Calculated properties

* GaN8Sc7 in No. 139: HSE calculated minimum direct energy gap 1.157 eV
* IrGe2 in P6/mmm: rVV10 (remark: doubtful: it includes the strain energy of another functional's geometry) heat of formation 0.6 eV per atom
* KRb3H4Po4 in Imm2: HISS volume per atom 34 A^3/atom
* BaSr3Hg4In4 in Pm: r²SCAN lowest Γ-point phonon frequency excluding acoustic modes (imaginary reported as negative) 37.79 cm^-1